Simulation summary

Crystal; Space group; Case; Functional; Result
Mg2O3Zn; No. 71; -1% biaxial strain in the (010) plane; PBE; "first-shell O bond distance (max.) 2.157 angstrom; ε_⊥ (normal to the (010) plane) 0.880 %"
Mn2AlAs3; P-6m2; -; PBEsol; formation energy from the elements -0.1 eV atom⁻¹